DFT results

Task: estimate the r2SCAN result for a Ga atom (bonded to 5 O; 2.46 Å from the defect) at interstitial H (charge -1; as a hydroxyl; nearest metals Ga at 2.4 Å, Ga at 2.5 Å, Zn at 2.8 Å, Ga at 2.9 Å and Ga at 3.1 Å) in amorphous form of InGaZnO4 (remark: such values missed their lab check; a learned potential made the glass; metals trap two of the electrons, and in HSE06 such forms are almost never as stable as charge +1).
Answer: C_Q(⁷¹Ga) -18.1 MHz and EFG tensor asymmetry 0.48

Task: estimate the transition-state theory on rev-vdW-DF2//r²SCAN+rVV10 result for the reaction O-H* + HfCp(NMe2)3 → O-Hf(C5H5)(NMe2)2* + HNMe2 (HfCp(NMe2)3 = (cyclopentadienyl)tris(dimethylamido)hafnium) at a full inhibitor layer of butylphosphonic acid (bound by BuPO3H2 + OH* → PC4H10O3* + H2O; 3.4 per nm²) on a-SiO2 with a surface OH coverage of 4.1 per nm² (1.45 nm² cell, gas at 10 Pa) (remark: not checked against measurements; from a constrained structure, not a true saddle; one patch of a glass that a learned potential made; the slab has a lower form; the true top may be higher; with estimated vibrations).
Answer: log10 of the rate constant from the adsorbed state in s⁻¹ at 250 °C -16.1

Task: estimate the HSE06 result for iron in an interstitial position (Fe_i) in m-HfO2 (charge +1, spin 3/2, about Ci symmetry, nucleus: Hf with 7 O at 2.04 to 2.24 Å, 3.8 Å from the atom with the most spin, mean of 2 alike) (remark: hardly checked against measurements for such a metal; the isotropic part lacks core polarization).
Answer: ¹⁷⁷Hf isotropic hyperfine parameter a_iso 1.77 MHz and ¹⁷⁷Hf anisotropic hyperfine parameter b (A∥ = a + 2b) 0.19 MHz